Calculated properties

| formula | space group | case | functional | calculated lowest direct band-gap energy E_dir [eV] |
|---|---|---|---|---|
| B1 sodium hydride(001) surface | - | 16.8 Å film | DFT (PBEsol) | 3.837 |
| TiSiC2 | No. 156 | - | HSE06 hybrid DFT | 1.672 |
| Ge2N2O(110) surface | No. 36 | 14.8 Å film | HSE06@PBE | 3.541 |
| ordered GaSe0.75S0.25 | No. 8 | - | GLLB-SC | 2.007 |